According to LDA, alpha-Tl has an average DOS within approximately ±0.2 eV of the Fermi level of 0.456 states/eV per atom, a mean Fermi speed of 10.61 10⁵ m/s, a direction-averaged Drude plasma frequency of 7.211 eV, an in-plane Drude plasma frequency of 6.674 eV, an intraband plasma frequency ω<sub>p</sub> (E ∥ c) of 8.179 eV and a direction-averaged resistivity scaling figure of merit (ρ<sub>0λ</sub>) of 11.73 10⁻¹⁶ Ω m².
According to revPBE, Ag<sub>3</sub>In<sub>3</sub>Bi<sub>2</sub> (space group Pm) has an average DOS within approximately ±0.2 eV of the Fermi level of 0.384 states/eV per atom.
At the PBEsol level, GaZr (space group P-6m2) shows an average DOS within approximately ±0.2 eV of the Fermi level of 1.148 states/eV per atom and a mean Fermi speed of 3.422 10⁵ m/s.
According to LAK, orthorhombic PtSi (uniaxial strain ε = +2% along [100]) has an average DOS within approximately ±0.2 eV of the Fermi level of 0.225 states/eV per atom.
At the rSCAN level, In<sub>2</sub>B<sub>2</sub>N<sub>3</sub>P (space group Pmm2) (using the Ga<sub>2</sub>B<sub>2</sub>N<sub>3</sub>P cell parameters) shows an average DOS within approximately ±0.2 eV of the Fermi level of 0.226 states/eV per atom.
According to r2SCAN+rVV10, GeSn<sub>2</sub>C<sub>3</sub> (space group P3m1) has an average DOS within approximately ±0.2 eV of the Fermi level of 0.234 states/eV per atom.
According to PBE, W<sub>3</sub>Ta (space group P2/m) has an average DOS within approximately ±0.2 eV of the Fermi level of 0.358 states/eV per atom and a mean Fermi speed of 7.437 10⁵ m/s.
According to r²SCAN, hexagonal close-packed Lu (biaxial ε<sub>∥</sub> = +1%, (0001) plane) has an average DOS within approximately ±0.2 eV of the Fermi level of 1.667 states/eV per atom, a mean Fermi speed of 3.034 10⁵ m/s, an E<sub>strain</sub> of 1.071 meV per atom and an avg. in-plane stress (+ = tension) of 1.080 GPa.
According to PBE, LiMg (space group P-6m2) (biaxial ε<sub>∥</sub> = -0.75%, (10-10) plane) has an average DOS within approximately ±0.2 eV of the Fermi level of 0.482 states/eV per atom, a mean Fermi speed of 8.188 10⁵ m/s, an E<sub>strain</sub> of 0.466 meV per atom and an avg. in-plane stress (+ = tension) of -0.354 GPa.
According to PBEsol, a two-dimensional structure of HfVSe<sub>4</sub> has an average DOS within approximately ±0.2 eV of the Fermi level of 0.457 states/eV per atom, a spin polarization around the Fermi energy of 73.56 % and a largest on-site spin moment of 1.132 μB.
According to PBE, HfWC<sub>2</sub> (space group R-3m) (uniaxial strain ε = +2% along [1-100]) has an average DOS within approximately ±0.2 eV of the Fermi level of 0.291 states/eV per atom, a mean Fermi speed of 5.924 10⁵ m/s, an E<sub>strain</sub> of 6.551 meV per atom and a uniaxial stress (tension positive) of 9.223 GPa.
According to r²SCAN, a two-dimensional structure of MoZrSe<sub>4</sub> (using the MoReSe<sub>4</sub> cell parameters) has an average DOS within approximately ±0.2 eV of the Fermi level of 0.472 states/eV per atom.
At the LDA level, Co4TiGe (space group P-6m2) shows an average DOS within approximately ±0.2 eV of the Fermi level of 1.040 states/eV per atom.
At the LDA level, Fe<sub>2</sub>PtNi (space group Pmmm) shows an average DOS within approximately ±0.2 eV of the Fermi level of 0.697 states/eV per atom, a spin polarization around the Fermi energy of -44.87 % and a largest on-site spin moment of 2.648 μB.
According to LDA, C15 CaAl2 (space group Fd-3m) has an average DOS within approximately ±0.2 eV of the Fermi level of 0.482 states/eV per atom.
According to LAK, BaFe<sub>2</sub>S<sub>4</sub> (space group I4/m) (uniaxial strain ε = -1.5% along [001]) (remark: doubtful: the average over energy may be far from the value at the Fermi level itself, and can even change the other way) has an average DOS within approximately ±0.2 eV of the Fermi level of 0.696 states/eV per atom.
At the r2SCAN+rVV10 level, PbCaVO4 (space group I4mm) shows an average DOS within approximately ±0.2 eV of the Fermi level of 0.228 states/eV per atom, a spin polarization around the Fermi energy of 95.59 % and a largest on-site spin moment of 1.009 μB.
According to PBE, PbRuO<sub>2</sub>S (space group P4/mmm) has an average DOS within approximately ±0.2 eV of the Fermi level of 0.707 states/eV per atom and a spin polarization around the Fermi energy of 9.66 %.
At the PBE level, Nd2SbO2 (space group I4/mmm) (-2% biaxial strain in the (110) plane) (remark: doubtful) shows an average DOS within approximately ±0.2 eV of the Fermi level of 1.849 states/eV per atom.
At the PBE level, HfPdTe<sub>4</sub> (space group P2/m) shows an average DOS within approximately ±0.2 eV of the Fermi level of 0.494 states/eV per atom.
According to PBEsol, a two-dimensional structure of VTe<sub>2</sub> (using the CrTe<sub>2</sub> cell parameters) (remark: doubtful) has an average DOS within approximately ±0.2 eV of the Fermi level of 0.615 states/eV per atom and a spin polarization around the Fermi energy of 10.29 %.
At the PBEsol level, HfWCSi (space group R3m) (under uniaxial strain of +2% in the [1-100] direction, other dimensions fixed) shows an average DOS within approximately ±0.2 eV of the Fermi level of 0.370 states/eV per atom, a mean Fermi speed of 3.839 10⁵ m/s, an E<sub>strain</sub> of 5.000 meV per atom and a uniaxial stress (tension positive) of 5.661 GPa.
According to PBE, HfVSi<sub>4</sub> (space group Amm2) (pressurized to 5 GPa) has an average DOS within approximately ±0.2 eV of the Fermi level of 0.576 states/eV per atom.
At the r2SCAN+SOC level, Au<sub>6</sub>SnGe (space group Pmm2) shows an average DOS within approximately ±0.2 eV of the Fermi level of 0.267 states/eV per atom.